Computed values

compound; symmetry; system; functional; remark; result
OH-terminated amorphous InGaZnO₄ (6.9 OH nm⁻²); -; "band of the bend of OH bonded to In and Zn (the lower in wavenumber of 2 such; one mode per cell) at the reacting site before the step O-H* + O-SiH2(NEt2)* → (O)2SiH2* + HNEt2 (earlier: SiH2(NEt2)2 binds at O-H and loses NEt2 as HNEt2), 1.2 nm² surface cell"; DFT (PBEsol); "not checked against measurements; one small patch, and a learned potential made the glass; less sure, as it couples to atoms that were held"; infrared intensity (per cell, field normal to the surface) 13 km/mol
Mo/o-ZrO₂/Mo stack in short circuit ((001)-oriented Pca2_1 film, (110)-oriented metal); -; 8 cation planes thick, bcc Mo strained to fit the film, abrupt single-domain model, polarization counted from cubic fluorite, with 1/2 O added and 1/2 H added for each outermost cation at its top interface, at the top electrode; r2SCAN+rVV10; "this method missed its lab check; includes any change in the interface's bonding"; "change in the electron barrier on polarization switching (pointing away from the electrode minus toward it) -0.08 eV; effective screening length -0.007 Å"
clean m-ZrO₂(-111); -; "Cl atom (bonded to Si, and to Zr of the surface; one of 2 alike) of intact adsorbed SiCl4, adsorbate coverage of 0.75 per nm²"; HSE06 ΔSCF on r2SCAN+rVV10 geometries; "not checked against measurements; at best metastable, as a reacted form is lower"; core-level Cl 2p3/2 binding-energy shift (relative to Cl bonded to Si in gaseous SiCl4) -2.43 eV
MoI4 adsorbed on Si-terminated Mo3Si(110) precovered with 14.8 H per nm²; -; 1.35 nm² cell; optB88-vdW//rev-vdW-DF2; "the same calculation in rev-vdW-DF2 missed its lab check on clean surfaces; the layer rearranges into a higher form than its reference, and a lower one may exist; an adsorbed state may be short-lived; it may split as it lands"; change in adsorption energy from the clean surface (positive if weaker) 0.88 eV
Ru interstitial in a-As₂Se₃; -; net charge +3, Fermi energy at midgap, cell average over ground-state sites; PBEsol on r2SCAN geometries; "not checked against measurements; a learned potential made the glass; charge or spin leaves the guest in some cells; the guest binds to a flaw of the glass in some cells"; "solution energy (against bulk Ru) 1.45 eV; solution energy (against a free Ru atom) -6.32 eV"
amorphous oxide with a metal composition of In:Ga:Zn = 10:1:1; -; "In atom (bonded to 6 O; 3.41 Å from the defect) at interstitial H (charge -1; as H on metal; nearest metals Zn at 1.8 Å, In at 1.9 Å, In at 2.9 Å, In at 3.3 Å and In at 3.4 Å)"; r2SCAN meta-GGA; "such values missed their lab check, which had only other elements; a learned potential made the glass; the structure isn't a minimum in HSE06; usually not the lowest form at this charge"; "quadrupole coupling C_Q of ¹¹⁵In -200 MHz; field-gradient asymmetry η 0.68"
β-Ga2O3; C2/m; Be on Ga's site next to Fe on Ga's site, charge +1, at a 4-fold site of Ga and a 6-fold site of Ga, C1 symmetry, atom: the defect's Be, with 3 O as neighbours; r2SCAN meta-GGA; -; "on-site force constant (stiffest axis, with all other atoms held) 21.6 eV/Å²; on-site force constant (middle axis, with all other atoms held) 18.2 eV/Å²; on-site force constant (softest axis, with all other atoms held) 5.23 eV/Å²"
the aqueous equilibrium [Sn(C3H4N2)(H2O)3]²⁺ + C3H4N2 ⇌ [Sn(C3H4N2)2(H2O)2]²⁺ + H2O; -; ligand, in any protonation state: imidazole; LC-ωPBE-D3(BJ)/SMD//B3LYP-D4 with no outer waters; "the same calculation in ωB97M-V/SMD missed its lab check; the method's mean absolute error on like measurements is 10.4 log units"; log10 of the binding constant at 25 °C 4.9
Al(CH₃CH(CH₂)CH₃)2Cl on D023-ZrAl₃(110), Al-terminated; -; -; optB88-vdW//rev-vdW-DF2; "the same calculation in rev-vdW-DF2 missed its lab check on binding energies; some starts fell apart, so it may be short-lived"; "harmonic free energy of adsorption at 10 Pa (200 °C) -0.20 eV; harmonic free energy of adsorption at 10 Pa (300 °C) 0.10 eV; harmonic free energy of adsorption at 10 Pa (400 °C) 0.40 eV"
hydrogen-terminated 4H-SiC(000-1) with one C-H bond per top-layer C atom; -; etch step (*Si)3CH + HF(g) + HF(g) → (*Si)3CF + HF(g) + H2(g) (HF replacing H, with a second HF as the proton's relay), cell area 0.98 nm²; HSE06-D3(BJ)//r2SCAN+rVV10; "not checked against measurements; on the hexagonally stacked one of this polytype's two terraces"; "co-adsorption energy of both molecules before reaction (negative if bound) -0.52 eV; reaction energy (from the separated reactants to the separated products) 1.56 eV"
reaction AlH3(N(CH3)3)* → AlH2(N(CH3)3)* + H* on Mo(110) precovered with 2.9 (CH3)3CN per nm²; -; supercell area of 1.75 nm²; harmonic transition-state theory on rev-vdW-DF2; "this method missed its lab check on clean surfaces' barriers; it may split as it lands; may be too fast, as any rise to the separated fragments isn't counted"; "log10 of the forward rate constant in s⁻¹ (200 °C) 11.9; log10 of the forward rate constant in s⁻¹ (300 °C) 12.2; log10 of the forward rate constant in s⁻¹ (400 °C) 12.4"
o-hafnium dioxide; Pca2₁; complex formed by Al at the Hf position and Y at the Hf position (Al_Hf–Y_Hf), energetically preferred configuration in each charge state; HSE06 hybrid DFT; "its two charges lie on unlike sites or axes; it may have changed its form; not checked against measurements"; transition level above the valence band top at +2% biaxial strain in the (001) plane (0/-2) 1.498 eV